First-principles data

When Hf_{Sc} in ScRhPt2 (P4/mmm, No. 123) (1 out of 8) is calculated with DFT-HSE06, the density of states within about 0.4 eV of the Fermi level is 0.575 states/eV per atom. We ran DFT-r2SCAN on MnFe6Ga (P-6m2, No. 187) and found that its density of states within about 0.4 eV of the Fermi level is 0.669 states/eV per atom, its spin polarisation near the Fermi level is -50.67 % and its largest spin moment on one atom is 3.825 μB.